Simulation summary

In3Ga4P5As2 in Cm, neutral F interstitial (F_i), 42-atom cell, chemical potentials of the pure elements
functional: r²SCAN
energy of formation: -1.49 eV

tau-MnAl in P4/mmm, Ge-on-Al substitution (Ge_Al), substituted fraction x = 1/16
functional: r2SCAN+rVV10
remark: doubtful
cell spin magnetic moment: 43.28 μ_B

Co3Ni in I4/mmm
functional: EAM (force field)
Hill shear modulus: 66.56 GPa
VRH-averaged elastic modulus E: 177.4 GPa
elastic constant C11: 221.6 GPa
elastic constant C12: 155.3 GPa
elastic constant C13: 154.7 GPa
elastic constant C33: 220.9 GPa

Ta2O5 in Cmmm, Sb-on-Ta substitution (Sb_Ta), substituted fraction x = 1/8
functional: r²SCAN
remark: doubtful
substitution energy: 5.79 eV